Calculated properties

Within ωB97X-D3(BJ), the gas-phase ligand exchange Pt(MeCp)(CH3)3 + Zn(C2H5)2 → Pt(C2H5)(MeCp)(CH3)2 + Zn(C2H5)(CH3) is found to have a molar reaction entropy ΔrS at T = 298 K and p = 1 bar of -12.0 J/(mol K) and a zero-point energy correction to the reaction enthalpy of 0.1 kJ/mol.
the gas-phase ligand exchange Al(CH3CH(CH3)O)(CH3)2 + SiH3N(CH3)2 → Al(N(CH3)2)(CH3)2 + SiH3OCH(CH3)2 was studied in ωB97X-D3(BJ), where its molar reaction entropy ΔrS at T = 298 K and p = 1 bar equals -16.1 J/(mol K) and its zero-point energy correction to the reaction enthalpy equals 1.2 kJ/mol.
Within ωB97X-D3(BJ), the gas-phase abstraction Ru(cymene)(tmm) + OH → Ru(cyclo[C(CH(CH2)(CH3))CHCHC(CH3)CHCH])(tmm) + H2O (cymene: p-cymene, tmm: trimethylenemethane) is found to have a molar reaction entropy ΔrS at T = 298 K and p = 1 bar of 12.9 J/(mol K) and a zero-point energy correction to the reaction enthalpy of -6.0 kJ/mol.
Within ωB97X-D3(BJ), the gas-phase formation of Ni(CH₂CHCH₂)(SiH₃) and CH₃CHCH₂ from Ni(CH₂CHCH₂)₂ and SiH₄ by silylation is found to have a molar reaction entropy ΔrS at T = 298 K and p = 1 bar of 66.1 J/(mol K) and a zero-point energy correction to the reaction enthalpy of 5.2 kJ/mol.
the gas-phase silylation Rh(hfac)(CO)2 + SiH4 → Rh(SiH3)(CO)2 + Hhfac (Hhfac: hexafluoroacetylacetone (enol), hfac: hexafluoroacetylacetonate) was studied in ωB97X-D3(BJ), where its molar reaction entropy ΔrS at T = 298 K and p = 1 bar equals 64.5 J/(mol K) and its zero-point energy correction to the reaction enthalpy equals 7.5 kJ/mol.
Within ωB97X-D3(BJ), the gas-phase proton-transfer reaction SiH₂Cl₂ + HN(CH₃)₂ → SiH₂ClN(CH₃)₂ + HCl is found to have a molar reaction entropy ΔrS at T = 298 K and p = 1 bar of -18.4 J/(mol K) and a zero-point energy correction to the reaction enthalpy of -11.3 kJ/mol.
Within ωB97X-D3(BJ), the gas-phase abstraction TiCpCl3 + CH3 → TiCpCl2 + CH3Cl is found to have a molar reaction entropy ΔrS at T = 298 K and p = 1 bar of 9.4 J/(mol K) and a zero-point energy correction to the reaction enthalpy of 15.5 kJ/mol.
the gas-phase ligand-exchange reaction MoCl₅ + AlI₃ → MoCl₄I + AlClI₂ was studied in ωB97X-D3(BJ), where its molar reaction entropy ΔrS at T = 298 K and p = 1 bar equals 11.2 J/(mol K) and its zero-point energy correction to the reaction enthalpy equals -0.5 kJ/mol.